Simulation summary

* amorphous indium-zinc oxide (5:1 In:Zn), O atom (bonded to 3 In at 2.00 to 2.12 Å), pristine structure from quench run 6: r2SCAN meta-GGA (remark: such values missed their lab check; a learned potential made the glass) ¹⁷O C_Q 3.66 MHz, asymmetry parameter η of the electric field gradient tensor 0.54
* amorphous Al3O3N, reaction Al-O + HCl → Al-Cl + H-O of one molecule with one Al-O bond, mean over 3 typical bonds: PBE0-D3(BJ) on r2SCAN+rVV10 geometries (remark: the same calculation in r2SCAN+rVV10 missed its lab check on reaction energies; a learned potential made the glass; the search is unsure in glasses with a metal; many such bonds gave no path; at some sites the attacked bond doesn't fully break) ΔE_r with respect to the isolated gas molecule and the empty glass host (exothermic if < 0) 2.19 eV
* (V_O + S) near the interface of amorphous SiO₂ with overlying orthorhombic Hf₀.₅Zr₀.₅O₂(100), 0.3 Å from interface 1, on the orthorhombic Hf₀.₅Zr₀.₅O₂ side: HSE06 hybrid DFT (remark: one site in one model; the passivant doesn't stay bonded at the defect; includes a wider rearrangement of the stack; its depth differs with its charge; not checked against measurements) binding energy (positive if bound) relative to a free S atom (Fermi level at the VBM of orthorhombic Hf0.5Zr0.5O2) 8.81 eV
* adsorbate-free W (110) facet, C atom (in CH3; bonded to 3 H, and to 3 W of the surface; one of 3 alike) of the adsorbed product of the step AlMe* → Al* + Me* (earlier: AlMe3 monomer dissociates at its bond to Me, then the fragment gives Me to the face), adsorbed at an areal density of 0.88/nm²: RPBE ΔSCF on r2SCAN+rVV10 geometries (remark: its lab check passed, but had no case like this; the product may have lower forms) C 1s core-level binding energy (CLBE, Fermi-level reference, aligned to one measured peak) 284.48 eV